DFT results

Calculations on a β-(AlxGa1−x)2O3 (x = 0.375)/β-(AlxIn1−x)2O3 (x = 0.75) heterostructure, pseudomorphic on β-Ga2O3(010) with a dielectric-dependent hybrid with spin–orbit coupling (remark: this method failed a lab check: barrier for holes) yield a valence-band offset (first layer minus the second layer) of 0.255 eV.
With a dielectric-dependent hybrid with spin–orbit coupling, we obtain for a β-(AlxGa1−x)2O3 (x = 0.375)/β-(AlxGa1−x)2O3 (x = 0.75) heterostructure, pseudomorphic on β-Al1.5Ga0.5O3(001) (remark: this method failed a lab check: barrier for holes) a valence-band offset (first layer minus the second layer) of 0.189 eV.
Calculations on a β-Al1.5In0.25Ga0.25O3/β-(AlxGa1−x)2O3 (x = 0.25) heterostructure, pseudomorphic on β-Al0.5Ga1.5O3(001) with a dielectric-dependent hybrid with spin–orbit coupling (remark: this method failed a lab check: barrier for holes) yield a valence-band offset (first layer minus the second layer) of -0.289 eV.
Calculations on a β-AlInxGa1−xO3 (x = 0.5)/β-(AlxGa1−x)2O3 (x = 0.625) heterostructure, pseudomorphic on β-Al0.5Ga1.5O3(001) with a dielectric-dependent hybrid with spin–orbit coupling (remark: this method failed a lab check: barrier for holes) yield a valence-band offset (first layer minus the second layer) of 0.346 eV.
Calculations on a Ge/In0.125Al0.0625Ga0.8125As0.4375P0.5625 heterostructure, pseudomorphic on GaAs(110) with HSE06 with spin–orbit coupling yield a valence-band offset (first layer minus the second layer) of 0.815 eV, a calculated Eg(first layer) of 0.711 eV and a calculated Eg(second layer) of 1.70 eV.
Calculations on a LaAlxLu1−xO3 (x = 0.5)/Ba0.5Sr0.5Zr0.75Sn0.25O3 heterostructure, pseudomorphic on SrHf0.75Ti0.25O3(001) with a dielectric-dependent hybrid with spin–orbit coupling yield a valence-band offset (first layer minus the second layer) of 0.889 eV, a calculated Eg(first layer) of 6.42 eV and a calculated Eg(second layer) of 6.15 eV.
Calculations on a β-Al0.5In0.25Ga1.25O3/β-AlxIn1−xGaO3 (x = 0.5) heterostructure, pseudomorphic on β-Al0.5In0.5GaO3(−201) with a dielectric-dependent hybrid with spin–orbit coupling (remark: this method failed a lab check: barrier for holes) yield a valence-band offset (first layer minus the second layer) of -0.198 eV.
Calculations on a β-(AlxGa1−x)2O3 (x = 0.375)/β-(AlxGa1−x)2O3 (x = 0.25) heterostructure, pseudomorphic on β-Ga2O3(001) with a dielectric-dependent hybrid with spin–orbit coupling (remark: this method failed a lab check: barrier for holes) yield a valence-band offset (first layer minus the second layer) of -0.0936 eV.